Simulation summary

Crystal & Space group & Case & Method & Remark & Result \\
\hline
*COOH → *CO2 + *H on CO*-precovered Ru(10-15), 8.9 CO* nm⁻² & - & cell cross-section 1.35 nm^2 & harmonic transition-state theory on optB88-vdW//rev-vdW-DF2 & the same calculation in rev-vdW-DF2 missed its lab check on clean surfaces' barriers; the layer rearranges into a higher form than its reference, and a lower one may exist; the search may have missed a lower arrangement of the layer & 200 °C forward rate constant, log10(k/s⁻¹) 2.1; 300 °C forward rate constant, log10(k/s⁻¹) 4.0; 400 °C forward rate constant, log10(k/s⁻¹) 5.3; lg(k_rev/s⁻¹) at 300 °C, site-normalised, unit coverages 2.7 \\
non-crystalline InGaZnO4 carrying 6.9 OH per nm² of surface & - & F atom (in F4Mo; bonded to Mo; accepting an H bond from O; one of 2 alike) of the adsorbed product of the step O-H* + O-MoF5* → (O)2MoF4* + HF (earlier: MoF6 binds at O-H and loses F as HF), adsorbate coverage of 0.86 per nm² & PBEsol ΔSCF on r2SCAN+rVV10 geometries & not checked against measurements; one small patch, and a learned potential made the glass; the surface is metastable, as it has a lower form; the product may have lower forms; less sure, as electrons probably drifted into a level that the hole pulls down & F 1s binding energy minus that of F bonded to Mo in gaseous MoF6 -3.85 eV \\
Si (001) (2×1 phase, H-capped elsewhere) & - & band of the antisymmetric Si-H stretch of SiH3 bonded to C (mixed with the antisymmetric Si-H stretch of SiH3 bonded to Si; one mode per cell) at the reacting site after the step Si2H6(g) → SiH3* + SiH3* (at the two atoms of one dimer (bare Si and bare C)), supercell cross-section 2.4 nm² & r2SCAN+rVV10 & the product may have lower forms & ν̃_harm 2218 1/cm; anharmonic wavenumber ν̃_anh (Morse approximation) 2141 1/cm; harmonic wavenumber with deuterium substituted for hydrogen 1602 1/cm \\
Ru2Si & Pnma & interstitial C next to a vacancy of Ru, vacancy on the 4c Ru site whose nearest neighbor is Si at 2.44 Å, in another hole beside the vacant site & LAK + defect scattering theory & not checked against measurements; less reliable, as a host atom has left its site & average residual resistivity per at.% over crystal directions, dilute limit 71.3 μΩ cm per at.% \\
amorphous indium gallium zinc oxide with an atomic ratio of In:Ga:Zn = 3:2:1 & - & H atom (neighbours In at 1.91 Å (which has 5 O), In at 2.01 Å (5 O), In at 2.43 Å (6 O); nearest O at 2.50 and 2.55 Å; H at 2.17 Å) at an O vacancy holding two H (charge 0; as two H on metals; the missing O was bonded to 2 In and 1 Ga; nearest metals Ga at 2.0 Å, In at 2.0 Å, In at 2.2 Å, Ga at 3.2 Å and Ga at 3.4 Å) & HSE06 on r2SCAN geometries & such values missed their lab check, which had only other elements; a learned potential made the glass & C_Q (e²qQ/h) of ²H 0.048 MHz; asymmetry η_Q of the quadrupole coupling tensor 0.28 \\
an isolated pair of neutral Lu and Re atoms & - & lowest electronic state found, relative to the separate atoms & scalar-relativistic r2SCAN & not checked against measurements; lacks spin-orbit coupling, which matters here & potential energy of interaction with the atoms 1.1 Å apart 152.4 eV; potential energy of interaction with the atoms 1.2 Å apart 91.53 eV; potential energy of interaction with the atoms 1.3 Å apart 54.69 eV; potential energy of interaction with the atoms 1.4 Å apart 32.15 eV; potential energy of interaction with the atoms 1.5 Å apart 18.43 eV; potential energy of interaction with the atoms 1.6 Å apart 10.29 eV \\
3C-SiC & - & Be dopant on a Si site, 3C polytype, charge 0, spin 1, about C2v symmetry, nucleus: Si with 4 C at 1.86 to 1.89 Å, 3.66 Å from the atom with the most spin, mean of 2 alike & PBEsol on HSE06 geometries & - & net unpaired spin inside the atomic Voronoi polyhedron 0.002 electrons \\
diamond-cubic Ge & No. 227 & As–Si defect pair (As_Ge–Si_Ge), at the measured lattice, charge +1, C3v symmetry, local vibrational mode: the 2nd highest of 2, mainly a stretch of As-Si & r2SCAN & - & isotopic shift Δν in the harmonic approximation (³⁰Si relative to ²⁸Si at the Si atom of the defect) -9.2 1/cm \\
rutile TiO2 & - & Ru dopant on a Ti site, charge -1, spin 1/2, about D2h symmetry, nucleus: O with 3 Ti at 1.93 to 2.01 Å, 4.08 Å from the atom with the most spin, mean of 8 alike & PBEsol on HSE06 geometries & - & isotropic hyperfine parameter a for ¹⁷O -0.25 MHz; axial component of the ¹⁷O hyperfine tensor, (A∥ − A_iso)/2 -0.51 MHz; C_Q(¹⁷O) 1.07 MHz; net unpaired spin inside the atomic Voronoi polyhedron 0.003 electrons \\
attack of OH⁻(aq) that breaks the Zr–O bond of ZrF3-OSi(OH)3 (a cluster representing zirconium silicate) & - & with 3 extra water molecules treated explicitly, 1 mol L⁻¹ etchant, via hydrolysis & ωB97M-V/SMD//B3LYP-D4 & this method missed its lab check; the change with temperature is unreliable; the metal has fewer neighbors than in many solids, so may react far more easily than its film; the metal may hold too few waters; ωB97M-V's barriers on metals are below measured ones; forms with a further bridge, which can be much lower, were left out & ΔG‡(80 °C, largest rise from reactants or any earlier minimum) 46.2 kJ/mol; log10(k_Eyring/s⁻¹) per bond at 80 °C with 1 mol/L etchant 6.0 \\
H-free a-SiO_xC_y with 9 at.% C (cell composition Si42C10O64) & - & reaction Si-C + HCl → Si-Cl + H-C of one molecule with one Si-C bond, lowest-lying among such bonds considered & r2SCAN+rVV10 & barely checked against measurements; the glass is a bond-switching model; probably about 0.2 eV too low, to judge by coupled cluster on molecules & E_TS (vs. free gas + empty glass) 1.11 eV \\
reaction Ni(acac)2* → Ni(CH3C(O)CHC(CH2)O)(acac)* + H* on Ni/Si-terminated NiSi(111) precovered with 2.6 N(CH3)2 per nm² & - & 1.54 nm² cell, acac: acetylacetonate & harmonic transition-state theory on r2SCAN+rVV10//rev-vdW-DF2 & the same calculation in rev-vdW-DF2 missed its lab check on clean surfaces' barriers; the layer rearranges into a higher form than its reference, and a lower one may exist; an adsorbed state may be short-lived; a lower path, on which other bonds change too, may exist; only an estimate, as no saddle converged; may be too fast, as any rise to the separated fragments isn't counted & 200 °C forward rate constant, log10(k/s⁻¹) 0.8; 300 °C forward rate constant, log10(k/s⁻¹) 2.9; 400 °C forward rate constant, log10(k/s⁻¹) 4.5 \\